Computed values

HSE06 gives ordered Zr$_{0.5}$Ti$_{1.5}$Se$_{3}$ (space group R-3) a largest sphere-integrated Ti moment magnitude of 1.12 μ_B. HSE06 predicts that Na2Ba3Cr4F20 (space group P21/c) has a largest sphere-integrated Cr moment magnitude of 2.41 μ_B. HSE06 gives NaZnVF$_{6}$ (space group P-31c) a largest sphere-integrated V moment magnitude of 1.56 μ_B. HSE06 gives Ni3PaO6 (space group R3) a largest sphere-integrated Ni moment magnitude of 1.71 μ_B. HSE06 predicts that OsOCl$_{2}$ (space group Immm) has a largest sphere-integrated Os moment magnitude of 0.59 μ_B. HSE06 gives PaOCl (space group C2/m) a largest sphere-integrated Pa moment magnitude of 0.79 μ_B. HSE06 predicts that LiAc$_{3}$Cr$_{2}$O$_{9}$ (space group C2) has a largest sphere-integrated Cr moment magnitude of 1.61 μ_B. HSE06 predicts that BaCaMn$_{2}$Cl$_{8}$ (space group P-3) has a largest sphere-integrated Mn moment magnitude of 4.31 μ_B. HSE06 predicts that GdCo$_{2}$CmO$_{6}$ (space group Pmc2$_{1}$) has a largest sphere-integrated Gd moment magnitude of 6.87 μ_B and a largest absolute local magnetic moment on Cm (within atomic spheres) of 6.39 μ_B. HSE06 predicts that TlMn2Cl5 (space group Cmcm) has a largest sphere-integrated Mn moment magnitude of 4.46 μ_B. HSE06 gives Cu$_{2}$AuF$_{6}$ (space group P-1) a largest sphere-integrated Cu moment magnitude of 0.78 μ_B and a largest sphere-integrated Au moment magnitude of 0.48 μ_B. HSE06 gives Mn$_{2}$(PO$_{4}$)$_{3}$ (space group R-3) a largest sphere-integrated Mn moment magnitude of 2.64 μ_B and a largest sphere-integrated O moment magnitude of 0.18 μ_B.